Computed values

pristine (001) facet of C54-type TiSi₂, surface Ti atom (bonded to H and 8 Si, and to C and Ga of the adsorbate; 0.1 Å above the adsorbate-free surface's top heavy atom) beside intact adsorbed GaEt3, coverage 0.64 per nm² by r2SCAN+rVV10 (remark: the thin slab distorts; the surface is metastable, as it has a lower form; at best metastable, as a reacted form is lower) -> interatomic distance between bonded Ti and H atoms 2.04 Å, length of the shortest titanium–silicon bond 2.60 Å, longest Ti-Si bond distance 2.98 Å, distance from surface Ti to the bonded C atom of the adsorbate 2.48 Å, distance from surface Ti to the bonded Ga atom of the adsorbate 2.92 Å